At the HISS level, a C dangling bond with three Si neighbors and an added Cl atom near the polar 4H-SiC/SiO2 interface (C-face (000-1) 4H-SiC under study at interface 2 with SiO2, defect depth 0.9 Å in the 4H-SiC) (remark: one site in one model; the site was built around H, so may be tight; a lower structure may be missing; not checked against measurements) shows a passivation reaction energy (negative if exothermic) exchanging atoms with Cl2 molecules (Fermi level at mid-gap of 4H-SiC) of -1.04 eV and a passivation reaction energy (negative if exothermic) from HCl, releasing 1/2 H2 (Fermi level at mid-gap of 4H-SiC) of -0.02 eV.
At the scalar-relativistic LDA level, the arsenic–tantalum neutral-atom pair in isolation (energies in the center-of-mass system, collision at zero impact parameter, lowest state found) (remark: not checked against measurements; lacks spin-orbit coupling, which matters here) shows a distance of closest approach (at 1 eV) of 1.735 Å, a distance of closest approach (at 3 eV) of 1.688 Å, a distance of closest approach (at 10 eV) of 1.572 Å, a distance of closest approach (at 30 eV) of 1.385 Å and a distance of closest approach (at 100 eV) of 1.128 Å.
At the optB88-vdW//rev-vdW-DF2 level, CHCHC on the Si-terminated (021) facet of TiSi2 in the C49 structure (axis convention a < c < b) (remark: the same calculation in rev-vdW-DF2 missed its lab check) shows a formation energy (against CH4(g) and H2(g)) of 3.02 eV.
According to transition-state theory on optB88-vdW//r2SCAN+rVV10, the reaction Ru(tmm)(CO)3 → C7H5O3Ru* + H* (by C-H scission; Ru(tmm)(CO)3 = tricarbonyl(trimethylenemethane)ruthenium) at a full inhibitor layer of butanal (bound by butanal → C4H7O* + ½ H2; 4.0 per nm²), less one molecule per cell, on bare W(110) (1.48 nm² cell, gas at 10 Pa) (remark: not checked against measurements; from a constrained structure, not a true saddle; the inhibitors move aside, over an unknown barrier; the top may be a constrained point on the way into the layer; with estimated vibrations) has a log10 of the rate constant of the reaction from the adsorbed state in s⁻¹ (250 °C) of -0.8.
At the r2SCAN+rVV10 level, the reaction O-H* + O-Hf(NEtMe)3* → (O)2Hf(NEtMe)2* + HNEtMe (later ligand exchange; following O-H* + Hf(NEtMe)4 → O-Hf(NEtMe)3* + HNEtMe; the grafted Hf is bonded to two O of the surface) on amorphous InGaZnO4 surface with an OH density of 6.9 nm⁻² (A = 1.16 nm² per surface cell) (remark: not checked against measurements; may be largely strain; one patch of a glass that a learned potential made) shows a reaction energy (to the adsorbed products, before desorption) of -0.10 eV.
At the r²SCAN level, vacancy-mediated Cu diffusion in Si2 W1 [I4/mmm, #139] (replacing silicon, with a silicon-site vacancy as its partner) (remark: not checked against measurements; may not be converged with the cell's size) shows a solute-vacancy binding energy (positive if they attract) of -0.56 eV.
According to PBE0-D3(BJ)//ωB97X-D3(BJ), the gas-phase dissociative electron attachment e⁻ + SnH(OMe) → Sn(OMe)⁻ + H (remark: not checked against measurements) has a thermochemical threshold energy at 0 K of 1.58 eV.
According to ωB97X-D3(BJ), gaseous AsFBr2⁺ (doublet, cation of: dibromofluoroarsine) has a zero-point energy of 0.121 eV.
According to PBEsol, the band of the antisymmetric C-H stretch of CH3 bonded to Si (6 modes per cell) at the reacting site after the step Si-H* + SiMe3Cl → Si-SiMe3* + HCl on Si(100)-(2×1), with one H on each dimer atom (1.2 nm² cell) (remark: the product may have lower forms) has a harmonic wavenumber (intensity-weighted mean) of 3031 cm-1.
At the r2SCAN + Boltzmann transport with a constant mean free path level, Ba1 Cd2 Pt1 [Cmcm, #63] (r2SCAN-relaxed structure, a < c < b) (remark: this method missed its lab check; the bands' parts of the mean Hall coefficient nearly cancel, so unequal scattering could change even its sign; so anisotropic that a polycrystal's value can lie far from the mean) shows an apparent carrier density from the size of the mean Hall coefficient at 295 K of 4.00 ×10²² cm⁻³ and a Hall mobility at 295 K per nm of mean free path of 0.790 cm²/(V s).
According to optB88-vdW//rev-vdW-DF2, the dissociation of adsorbed CH3OH into adsorbed CH3O and H on Ru(0001) at an EtCp precoverage of 1.9 nm⁻² (in-plane cell area 1.59 nm²) (remark: not checked against measurements) has a reaction energy (each species adsorbed separately) of -0.66 eV.
According to r²SCAN, an O atom (neighbours Zn at 1.96 Å (which has 4 O), Zn at 1.98 Å (4 O), Zn at 2.15 Å (4 O), In at 2.22 Å (6 O); H at 2.28 Å; 2.28 Å from the defect) at interstitial H (charge 0; as H on metal; nearest metals Zn at 1.7 Å, In at 2.0 Å, Zn at 2.8 Å, Zn at 2.9 Å and Zn at 3.0 Å) in amorphous In-Ga-Zn oxide (In:Ga:Zn = 2:1:3) (remark: a learned potential made the glass; the structure isn't a minimum in HSE06; this form is never the stable one in HSE06) has a net s spin on the atom (in its PAW sphere) of 0.004 electrons and a net p spin on the atom (in its PAW sphere) of 0.133 electrons.
According to transition-state theory on ωB97M-V//r2SCAN+rVV10, the reaction SiMe3(NEt2) → SiMe3* + NEt2* (SiMe3(NEt2) = (diethylamino)trimethylsilane) on amorphous HfO2 with 6.7 OH per nm² (1.19 nm² cell, gas at 10 Pa) (remark: r2SCAN+rVV10 missed its lab check on sticking probabilities; a product has no bond to the surface, and might desorb; one patch of a glass that a learned potential made; the product can fall back, so it assumes a further step that takes 1 s; with estimated vibrations) has a log10 of the net rate per site in s⁻¹, ignoring competing reactions (150 °C) of -11.8, a log10 of the net rate per site in s⁻¹, ignoring competing reactions (250 °C) of -12.8, a log10 of the net rate per site in s⁻¹, ignoring competing reactions (350 °C) of -13.5 and a log10 of the net rate per site in s⁻¹, ignoring competing reactions (450 °C) of -14.0.
At the r²SCAN level, the W_Al-N_i pair in Al [Fm-3m, #225] (supercell of 108 sites, pair distance 3.50 Å, 2 shared host neighbours, N with 4 neighbouring Al) (remark: not checked against measurements; the interaction reaches far, so further shells and periodic images may matter; may not be converged with the k-mesh) shows a binding energy (positive if they attract) of -0.120 eV.
According to r2SCAN+rVV10, the reaction Ru(tmm)(CO)3 → Ru(tmm)(CO)2* + CO* (Ru(tmm)(CO)3 = tricarbonyl(trimethylenemethane)ruthenium) on Mo (110), bare (A = 1.12 nm² per cell) (remark: not checked against measurements) has a reaction energy (from the separated reactants to the adsorbed products, with the surface annealed) of -5.91 eV.
According to r2SCAN+rVV10//rev-vdW-DF2, bond scission in CH3NCH2* yielding CH3NCH* + H* on hexagonal MoSi2(10-11) terminated by Si atoms (remark: the same calculation in rev-vdW-DF2 missed its lab check) has an activation barrier from the adsorbed reactant of 0.99 eV and an energy of the transition state relative to the gas-phase reactant of -1.23 eV.